NO adsorbed on the clean Ru(0001) surface, not dissociated, surface concentration 0.99E14 cm-2 | rev-vdW-DF2 | shortest bond from adsorbate N to surface Ru 2.04 Å